Simulation summary

[PBEsol] B₂Ir₃Th (No. 191): E_form = -0.71 eV/atom
[Boltzmann equation in PET-OMat, on a structure that the potential relaxed and DFT didn't] Bi₂FeGaO₆ (No. 146), temperature: 300 (remark: without scattering by spins): κ_lat along the b axis at 300 K from the phonon Boltzmann equation with a machine-learned potential = 3.49 W/m·K, MLIP-based BTE lattice thermal conductivity along c at 300 K = 3.48 W/m·K
[r2SCAN+rVV10] H₆Na₂O₆Pt (No. 147): frequency of the softest optical mode at the Brillouin-zone center = 114 1/cm, maximum zone-center phonon frequency with LO-TO splitting = 3611 1/cm, cross-plane static permittivity εs = 7.49
[AMSET (on r2SCAN's bands)] MgCrO4 (Cmcm): electron mobility (μe) in the PD = 4.8 cm² V⁻¹ s⁻¹, mobility μp of holes in the photodiode material = 7.4 cm² V⁻¹ s⁻¹
[r2SCAN] Lu₂O₄ (No. 12), (11-1) surface plane: E_surf = 1.07 J/m^2
[the Boltzmann equation for a metal (on r2SCAN's electron-phonon coupling, with PBEsol's spin-orbit correction)] Hf₃NZn (No. 63), spin-orbit: if heavy: ρph(300 K) from r2SCAN with any SOC correction = 44.17 μΩ·cm, phonon-limited electrical resistivity at 300 K in the lowest-resistivity direction = 24.03 μΩ·cm, electrical resistivity anisotropy ratio (max/min) = 3.55, r2SCAN electron mean free path at 300 K, including any spin-orbit correction = 3.4 nm, r2SCAN Drude scattering time τ of electrons at 300 K, including any SOC correction = 7.5 fs, ρ(300 K) for 8 nm × 8 nm wire (r2SCAN, SOC-corrected where applicable) = 29.5 μΩ·cm
[HSE06] dolomite-type B₂BaO₆Ti (No. 148): E_form = -2.94 eV/atom
[r2SCAN+U, with HSE06's ε∞] kambaldaite (NaNi₄(CO₃)₃(OH)₃·3H₂O): maximum zone-center phonon frequency with LO-TO splitting = 3733 1/cm
[r2SCAN+rVV10] Ge₄SbTe₅ (No. 71): atomic volume = 27.0 Å3/atom
[r2SCAN+rVV10] CsO₈P₃ (No. 2): E_form = -2.26 eV/atom
[HSE06] Be₂GeN₄Si (No. 82): theoretical bandgap = 4.72 eV
[r2SCAN] Mg₆O₈Si (No. 225): r2SCAN phonon thermal conductivity in the a direction at 300 K from Boltzmann transport theory = 17.00 W/m·K, b-axis κl at T = 300 K obtained by solving the BTE with the r²SCAN functional = 17.00 W/m·K, r2SCAN BTE lattice thermal conductivity along c at 300 K = 17.00 W/m·K, thermal-conductivity-weighted median phonon mean free path at 300 K from r2SCAN BTE calculations = 41.8 nm, isotropic average of the lattice thermal conductivity tensor at 300 K without isotopic disorder (phonon Boltzmann equation, r2SCAN meta-GGA) = 17.57 W/m·K, fractional four-phonon contribution to the inverse lifetime of heat-carrying phonons at 300 K from Boltzmann transport theory at the r2SCAN level = 3.1 %